crystal & space group & system & method & remark & magnetization M [μB per atom] \\
\hline
Y2CoNi4Si3 & P-4m2, tetragonal & - & TPSS & - & 0.22 \\
MnSbS2Br & C2/m, monoclinic & -2% equibiaxial strain in (001) & PBEsol & - & 1.00 \\
BaV3O8 & C2/m & - & BEEF-vdW & - & 0.08 \\
CuMnO2 & P-1, triclinic & +2% uniaxial strain parallel to [100] & HSE06 & - & 0.00 \\
LaCoNb2O7Br & P4/mmm, tetragonal & -0.75% equibiaxial strain in (001) & AM05 & - & 0.25 \\
RuNi2Pt2Pd & I4mm & - & PBEsol & - & 0.17 \\
Cu2RhF6 & R-3, rhombohedral & - & PBEsol & - & 0.11 \\
MnFe4Pt3 & Pmm2, orthorhombic & cell parameters taken from MnFe4Ni3 & r2SCAN & doubtful & 0.96 \\